Calculated properties

ωB97X-D3(BJ) run on gaseous Ru(CO)2(PMe3)⁻, doublet, anion of: dicarbonyl(trimethylphosphine)ruthenium finished: Hirshfeld charge q(Ru) = -0.09 e, stockholder (Hirshfeld) charge on each carbon monoxide ligand = -0.43 e, Hirshfeld charge on the trimethylphosphine ligand = -0.04 e, spin population (Hirshfeld) of the ruthenium atom = 0.64, Hirshfeld spin density on each carbonyl ligand = 0.13, Hirshfeld spin density on the trimethylphosphine ligand = 0.10
ωB97X-D3(BJ) run on gaseous RuH2(CO)2⁺, doublet, rearranged, cation of: dicarbonyldihydridoruthenium finished: Hirshfeld charge q(Ru) = 0.56 e, q_Hirshfeld per H atom = 0.06 e, spin population (Hirshfeld) of the ruthenium atom = 0.97, Hirshfeld spin density on each hydrogen atom = 0.01
ωB97X-D3(BJ) run on gaseous Ru(EtCp)Et(CO)⁺, doublet, cation of: carbonyl(ethyl)(ethylcyclopentadienyl)ruthenium finished: Hirshfeld charge q(Ru) = 0.44 e, EtCp ligand charge (Hirshfeld) = 0.34 e, total Hirshfeld charge of the C₂H₅ ligand = 0.15 e, Hirshfeld charge on the CO ligand = 0.07 e, spin population (Hirshfeld) of the ruthenium atom = 0.68, Hirshfeld spin population on the ethylcyclopentadienyl ligand = 0.16
ωB97X-D3(BJ) run on gaseous RuOCl2⁺, doublet, cation of: dichlorooxoruthenium finished: Hirshfeld charge q(Ru) = 0.82 e, Hirshfeld charge q(O) = -0.04 e, q_Hirshfeld per Cl atom = 0.11 e, spin population (Hirshfeld) of the ruthenium atom = 0.66, spin population (Hirshfeld) of the oxygen atom = -0.12, Hirshfeld spin density on each chlorine atom = 0.23
ωB97X-D3(BJ) run on gaseous Ru(dmae)⁻, quintet, anion of: (2-dimethylaminoethoxo)ruthenium finished: Hirshfeld charge q(Ru) = -0.42 e, Hirshfeld charge on the 2-dimethylaminoethoxo ligand = -0.58 e, spin population (Hirshfeld) of the ruthenium atom = 3.72, Hirshfeld spin population on the 2-dimethylaminoethoxo ligand = 0.28
ωB97X-D3(BJ) run on gaseous RuHCl3⁺, doublet, rearranged, cation of: trichlorohydridoruthenium (remark: a ground state's spin is unsure) finished: Hirshfeld charge q(Ru) = 0.66 e, Hirshfeld charge q(H) = 0.20 e, minimum Hirshfeld atomic charge q(Cl) = -0.03 e, most positive chlorine Hirshfeld atomic charge = 0.18 e, spin population (Hirshfeld) of the ruthenium atom = 0.82, spin population (Hirshfeld) of the hydrogen atom = 0.00
ωB97X-D3(BJ) run on gaseous Ru(allyl)I, name: (allyl)iodoruthenium finished: Hirshfeld charge q(Ru) = 0.39 e, Hirshfeld charge of the allyl group = -0.07 e, Hirshfeld charge q(I) = -0.32 e, spin population (Hirshfeld) of the ruthenium atom = 1.93, Hirshfeld spin population on the allyl ligand = 0.01, spin population (Hirshfeld) of the iodine atom = 0.06
ωB97X-D3(BJ) run on gaseous RuCpH(CO)⁺, doublet, cation of: carbonyl(cyclopentadienyl)hydridoruthenium finished: Hirshfeld charge q(Ru) = 0.52 e, Hirshfeld fragment charge of Cp = 0.40 e, Hirshfeld (stockholder) charge of the terminal H directly attached to the central Ru = -0.02 e, Hirshfeld charge on the CO ligand = 0.10 e, spin population (Hirshfeld) of the ruthenium atom = 0.77, Hirshfeld spin population of the cyclopentadienyl (Cp) group = 0.15